DFT results

rock salt tin telluride (space group Fm-3m, #225) by LDA → longitudinal sound speed in the polycrystalline material 3.762 km/s, transverse sound velocity vt of the polycrystalline aggregate 2.229 km/s, Debye temperature (elastic) 235.9 K [observed: longitudinal speed of sound = 3250 m/s (ultrasonic pulse echo), transverse speed of sound = 1750 m/s (ultrasonic pulse echo), Debye temperature = 132 K (cubic)]
monoclinic strontium aluminate (SrAl2O4) (space group P21/m, #11) by PBEsol → formation energy from the elements -3.08 eV atom⁻¹ [observed: SrAl2O4 (SOL-A): formation enthalpy = -559.4 kcal/mol, or -3.465 eV/atom (298 K)]
Si2Ge3C (space group Imm2), +0.75% shear strain between [010] and [100] by HSEsol → total energy per atom referenced to zero strain 0.177 meV per atom, σ_shear 0.431 GPa
Ca2Au (space group Cmce), -0.5% uniaxial strain along [100] by PBEsol → computed bandgap 0.00 eV